Computed values

ωB97M-V//ωB97X-D3(BJ) gives gaseous Nb(NMe2)2⁻ (triplet, anion of: bis(dimethylamido)niobium) a quintet–triplet electronic energy gap (EQ − ET) of 0.31 eV.

r²SCAN predicts that a native N interstitial (N_{i}) in AlN (in the q = +3 charge state) (remark: such values missed their lab check) has a ΔEB(N 1s) w.r.t. perfect bulk (initial-state approx., 1 atom, 4.4 Å from defect center) of 2.04 eV.

ωB97M(2)//PBE0-D3(BJ) predicts that the gas-phase reaction Ga(NMe2)(OiPr)2 → Ga(NMe2)(OiPr) + OiPr (remark: not checked against measurements) has a BDE_298 of 383.4 kJ/mol.

ωB97M-V//ωB97X-D3(BJ) predicts that Rh⁺ production from gas-phase RhI⁺ by loss of atomic iodine (remark: not checked against measurements; includes a large, rough spin-orbit shift; a ground state's spin is unsure; an atom's spin-orbit lowering may be too small) has a 0 K dissociation energy of 1.56 eV.

HSE06 gives TiRuSi [Ima2] (r2SCAN structure, axes c < a < b) a Sharvin conductance per unit area through the (001) plane of 0.134 ×10¹⁵ S/m², a Sharvin conductance per unit area through the (100) plane of 0.250 ×10¹⁵ S/m², a Sharvin conductance per unit area through the (010) plane of 0.0986 ×10¹⁵ S/m², a Sharvin conductance per unit area through the (110) plane of 0.231 ×10¹⁵ S/m², a Sharvin conductance per unit area through the (101) plane of 0.203 ×10¹⁵ S/m² and a Sharvin conductance per unit area through the (011) plane of 0.135 ×10¹⁵ S/m².

r2SCAN+rVV10 gives polar orthorhombic (Pca21) HfO2 with Gd on 6.25% of the cation sites and compensating vacancies on 1.56% of the O sites ((111) thin film under +2% biaxial strain, one quasirandom Hf30Gd2O63 supercell) an average Bader charge per Gd atom of 2.20 e, an average Bader charge per Hf atom of 2.73 e and an average Bader charge per O atom of -1.37 e.

HISS + transition-state theory with a kT/h prefactor predicts that a C dangling bond (backed by three Si) near the interface of nitrided SiO2 on 4H-SiC(11-20) (0.7 Å into the 4H-SiC from interface 2, total charge 0, reaction: C• + H2 → C-H + H) (remark: one path at one site in one model; the same calculation in HSE06 missed its lab check) has a log10 kf (kf in s⁻¹, ZPE-corrected) at 125 °C of 5.4, a log10 kf (kf in s⁻¹, ZPE-corrected) at 400 °C of 8.7, a base-10 logarithm of the reverse rate constant (s⁻¹) including zero-point energy at 125 °C of 6.0 and a base-10 logarithm of the reverse rate constant (s⁻¹) including zero-point energy at 400 °C of 9.0.

r2SCAN-D4/SMD//B3LYP-D4 with 12 explicit outer waters gives the aqueous equilibrium [Al(H2O)6]³⁺ + C6H5O7³⁻ ⇌ [Al(C6H5O7)(H2O)3] + 3 H2O (ligand, in any protonation state: citrate) (remark: the same calculation in ωB97M-V/SMD missed its lab check; the method's mean absolute error on like measurements is 1.9 log units) a decadic logarithm of the complexation constant at 25 °C of 16.4.